First-principles data

According to PBEsol, a sheet of CdBr2 has a mean distance to the nearest neighbour of 2.773 Å, a height between the outermost atoms of 3.124 Å, a lattice constant a of 3.968 Å and a mean distance from the Br site to its 3 nearest neighbours of 2.773 Å.
At the PBEsol level, ordered Mg0.75Zn0.25Se in R-3m, rhombohedral (under +2.25% shear between [0001] and [1-100]) shows a mean distance to the nearest neighbour of 2.675 Å, a shortest distance from Zn to its first shell of neighbours of 2.633 Å and a longest distance from Zn to its first shell of neighbours of 2.708 Å.
At the PBEsol level, V3Ge in Pm-3n, cubic (in the Cr3Ge lattice) shows a mean distance to the nearest neighbour of 2.330 Å and a mean distance from the V site to its 14 nearest neighbours of 2.631 Å.
According to PBEsol, Sn2Ge5Se7 in C2/m, monoclinic (uniaxial strain ∥ [001]: -3%, transverse dimensions constant) has a mean distance to the nearest neighbour of 2.747 Å, a shortest distance from Ge to its first shell of neighbours of 2.706 Å and a longest distance from Ge to its first shell of neighbours of 2.854 Å.
According to PBEsol, a sheet of GaSbSeTe2 (in the InSbSeTe2 lattice) has a mean distance to the nearest neighbour of 2.852 Å, a height between the outermost atoms of 6.382 Å and a mean distance from the Ga site to its 6 nearest neighbours of 2.814 Å.
At the r2SCAN+rVV10 level, SnBiSbS4 in R3m (on the lattice of SnBiSbSe4) shows a mean distance to the nearest neighbour of 2.651 Å and a mean distance from the S site to its 6 nearest neighbours of 3.117 Å.
At the rev-vdW-DF2 level, ordered W0.25Mo0.75Se2 in Pmm2, orthorhombic (uniaxial strain ∥ [100]: +2.25%, transverse dimensions constant) shows a mean distance to the nearest neighbour of 2.539 Å, a shortest distance from Mo to its first shell of neighbours of 2.538 Å and a longest distance from Mo to its first shell of neighbours of 2.554 Å.
According to LDA, Al2Ga3InN6 in Cm, monoclinic (under biaxial strain of +3% in the (001) plane, other dimensions fixed) has a mean distance to the nearest neighbour of 1.950 Å, a shortest distance from In to its first shell of neighbours of 2.112 Å and a longest distance from In to its first shell of neighbours of 2.157 Å.
At the PBEsol level, Pb3Eu in P4/mmm, tetragonal (remark: doubtful: the k-mesh, or the interpolation on it, may be too coarse) shows a mean distance to the nearest neighbour of 3.428 Å, a lattice constant a of 4.864 Å and a lattice constant c of 4.831 Å.
According to rev-vdW-DF2, Al2PI in P-6m2 (on the lattice of Al2PBr) has a mean distance to the nearest neighbour of 2.480 Å and a mean distance from the I site to its first shell of neighbours of 2.633 Å.
According to PBE, SnSi5Ge6 in P-4m2, tetragonal (under +3.38% shear between [110] and [001]) has a mean distance to the nearest neighbour of 2.444 Å, a shortest distance from Sn to its first shell of neighbours of 2.599 Å and a longest distance from Sn to its first shell of neighbours of 2.627 Å.
According to r2SCAN, skutterudite IrSb3 (uniaxial strain ∥ [111]: -2.4%, transverse dimensions constant) has a mean distance to the nearest neighbour of 2.611 Å, a shortest distance from Ir to its first shell of neighbours of 2.606 Å and a longest distance from Ir to its first shell of neighbours of 2.623 Å.
According to PBEsol, ordered Ta0.6Nb0.4C in C2/m, monoclinic (under biaxial strain of +2% in the (001) plane, other dimensions fixed) has a mean distance to the nearest neighbour of 2.225 Å, a shortest distance from Ta to its first shell of neighbours of 2.215 Å and a longest distance from Ta to its first shell of neighbours of 2.263 Å.
At the PBEsol level, ZrFeLa2S6 in Fm-3m, cubic (in the La2FeTiS6 lattice) shows a mean distance to the nearest neighbour of 2.384 Å and a mean distance from the Zr site to its 6 nearest neighbours of 2.395 Å.
At the PBE level, Cd3B2Sn3C2 in P-6m2, hexagonal (under biaxial strain of +1.6% in the (0001) plane, other dimensions fixed) shows a mean distance to the nearest neighbour of 2.360 Å, a shortest distance from C to its first shell of neighbours of 2.270 Å and a longest distance from C to its first shell of neighbours of 2.518 Å.
According to PBE, ordered Sc0.5Al0.5N in R-3m, rhombohedral (under biaxial strain of +2% in the (11-20) plane, other dimensions fixed) has a mean distance to the nearest neighbour of 2.147 Å, a shortest distance from N to its first shell of neighbours of 2.117 Å and a longest distance from N to its first shell of neighbours of 2.247 Å.
At the PBE level, Al2V3Ti3C4 in P3m1, trigonal (in the Ti3Ta3Al2C4 lattice) shows a mean distance to the nearest neighbour of 2.230 Å and a mean distance from the V site to its 3 nearest neighbours of 2.053 Å.
According to LDA, rorisite (CaFCl) in P4/nmm, tetragonal (in the SrFCl lattice) has a mean distance to the nearest neighbour of 2.603 Å and a mean distance from the Ca site to its 4 nearest neighbours of 2.376 Å.
According to PBE, a sheet of SnZrSe2Te2 (-1.2% biaxial strain in its plane) has a mean distance to the nearest neighbour of 2.781 Å, a height between the outermost atoms of 3.789 Å, a shortest distance from Te to its first shell of neighbours of 2.908 Å and a longest distance from Te to its first shell of neighbours of 3.015 Å.
According to PBEsol, TaHfSi2 in Pmm2, orthorhombic (in the TiTaSi2 lattice) has a mean distance to the nearest neighbour of 2.578 Å and a mean distance from the Hf site to its 12 nearest neighbours of 2.784 Å.
At the PBE level, AuKS5 in Ibam, orthorhombic (under +3.6% shear between [010] and [001]) shows a mean distance to the nearest neighbour of 2.299 Å, a shortest distance from Au to its first shell of neighbours of 2.319 Å and a longest distance from Au to its first shell of neighbours of 2.320 Å.
According to PBEsol, MoVZrSi6 in P2, monoclinic (under biaxial strain of +1.6% in the (001) plane, other dimensions fixed) has a mean distance to the nearest neighbour of 2.553 Å, a shortest distance from Mo to its first shell of neighbours of 2.561 Å and a longest distance from Mo to its first shell of neighbours of 2.793 Å.
According to PBE, a sheet of YSnSbTe4 (in the SnBiSbTe4 lattice) has a mean distance to the nearest neighbour of 3.072 Å, a height between the outermost atoms of 11.00 Å and a mean distance from the Y site to its 6 nearest neighbours of 3.109 Å.
According to PBE, wurtzite MgTe in P63mc (+2.4% biaxial strain in the (11-20) plane, other dimensions held) has a mean distance to the nearest neighbour of 2.855 Å, a shortest distance from Te to its first shell of neighbours of 2.855 Å and a longest distance from Te to its first shell of neighbours of 2.875 Å.
At the PBE level, Co2SnO4 in Imma (on the lattice of Co2RuO4) shows a mean distance to the nearest neighbour of 1.923 Å and a mean distance from the Sn site to its 6 nearest neighbours of 2.033 Å.
According to PBEsol, TiCs2F6 in P-3m1, trigonal (in the Cs2HfF6 lattice) has a mean distance to the nearest neighbour of 2.174 Å and a mean distance from the Ti site to its 6 nearest neighbours of 1.881 Å.
At the PBEsol level, CuAl2 in P-3m1 (on the lattice of NiAl2) shows a mean distance to the nearest neighbour of 2.505 Å and a mean distance from the Cu site to its 6 nearest neighbours of 2.505 Å.
According to PBE, a sheet of PTeSbSe2 has a mean distance to the nearest neighbour of 2.586 Å, a height between the outermost atoms of 5.716 Å, a lattice constant a of 3.912 Å, a lattice constant b of 10.22 Å and a mean distance from the Sb site to its first shell of neighbours of 2.873 Å.
At the PBE level, TaScO4 in P21/c, monoclinic (under biaxial strain of -3.6% in the (001) plane, other dimensions fixed) shows a mean distance to the nearest neighbour of 1.934 Å, a shortest distance from Sc to its first shell of neighbours of 1.993 Å and a longest distance from Sc to its first shell of neighbours of 2.194 Å.
According to PBEsol, AlB2P2As in P3m1, trigonal (under biaxial strain of +3% in the (10-10) plane, other dimensions fixed) has a mean distance to the nearest neighbour of 2.106 Å, a shortest distance from Al to its first shell of neighbours of 2.387 Å and a longest distance from Al to its first shell of neighbours of 2.456 Å.
At the PBEsol level, LiPd4PBi2 in P4/mmm, tetragonal (in the LiCo4PBi2 lattice) shows a mean distance to the nearest neighbour of 2.335 Å and a mean distance from the Pd site to its 2 nearest neighbours of 2.314 Å.
According to PBEsol, ZnGa3 in Pm-3m, cubic (in the Au3Zn lattice) has a mean distance to the nearest neighbour of 2.843 Å and a mean distance from the Ga site to its 12 nearest neighbours of 2.843 Å.